{"compound": "BiGaSr(010)", "space_group": "Pnma", "system": "9.7 Å thin film", "method": "vdW-DF3-opt1", "ionization potential [eV]": 3.81}
{"compound": "CuPt4(110)", "space_group": "I4/m", "system": "8.6 Å thin film", "method": "r²SCAN", "mean distance to the nearest neighbour [Å]": 2.619, "distance between the film's outermost nuclei [Å]": 7.362, "shortest distance between two atoms [Å]": 2.583}
{"compound": "Co3GaMg2", "system": "(10-10) surface slab, thickness t ≈ 8 Å (ordered-cell indices), Cu substitution at the outermost Co sites", "method": "HSE06", "calculated band gap [eV]": 0.00}
{"compound": "Cs2Pb2STe2", "space_group": "C2/m", "system": "neutral Pb antisite on the S site, relative to the pure elements, supercell of 28 atoms", "method": "PET-OMat-S (machine-learned potential)", "formation energy [eV]": 3.20}
{"compound": "Mn2W", "space_group": "Fd-3m", "system": "Fe substituting for Mn, 1 of 16 replaced", "method": "r2SCAN+rVV10", "density of states within about 0.4 eV of the Fermi level [states/eV per atom]": 1.171}
{"compound": "AuBaBi2Pt", "space_group": "P21/m", "method": "PBEsol", "volume [Å³ per atom]": 26.7}
{"compound": "Fe2Ge", "system": "(10-10) surface slab, thickness of about 11 Å, with substitution of the outermost Fe by Co", "method": "r²SCAN", "net magnetic moment [μB per atom]": 1.49}
{"compound": "AuMgSb", "system": "(110) surface slab, thickness t ≈ 11 Å (ordered-cell indices), Cd substitution at the outermost Mg sites", "method": "r²SCAN", "density of states within about 0.2 eV of the Fermi level [states/eV per atom]": 0.213}
{"compound": "CuAuSn8", "space_group": "C222", "method": "LDA", "density of states within about 0.4 eV of the Fermi level [states/eV per atom]": 0.440}
{"compound": "AlLa3O", "space_group": "Pm-3m", "system": "neutral Al antisite on the La site, relative to the pure elements, supercell of 40 atoms", "method": "HSE06", "remark": "doubtful: it includes the strain energy of another functional's geometry", "formation energy [eV]": 1.93}
{"compound": "BiCuSe2", "space_group": "Pnma", "system": "Te substituting for Se (4-fold site), 1 of 16 replaced", "method": "PBEsol", "calculated widest gap near the Fermi level [eV]": 0.223, "calculated gap between filled and empty levels [eV]": 0.223}
{"compound": "CuRh4Zr5(110)", "space_group": "P4/mmm", "system": "7.0 Å thin film", "method": "r²SCAN", "mean distance to the nearest neighbour [Å]": 2.736, "distance between the film's outermost nuclei [Å]": 4.782, "shortest distance between two atoms [Å]": 2.644}
{"compound": "Fe25Ir2", "space_group": "R3m", "system": "far pair", "method": "PBEsol", "remark": "doubtful", "shortest distance between the two Ir atoms [Å]": 4.234}
{"compound": "TiMnO4", "space_group": "P2/c", "system": "(001) surface, 9.7 Å film", "method": "PBEsol", "remark": "not the ground state", "electron affinity [eV]": 5.73}
{"compound": "Nb5Se4", "space_group": "I4/m", "system": "(001) surface, 6.8 Å film", "method": "LDA", "density of states within about 0.2 eV of the Fermi level [states/eV per atom]": 0.669}
{"compound": "triclinic copper(II) tungstate", "space_group": "P-1", "system": "Re substituting for Cu, 1 of 4 replaced", "method": "r²SCAN", "remark": "not the ground state", "lattice constant a [Å]": 4.672, "lattice constant b [Å]": 4.935, "lattice constant c [Å]": 5.775, "mean distance from the doped site to its 4 nearest neighbours [Å]": 2.003, "change in volume per atom [%]": -0.261}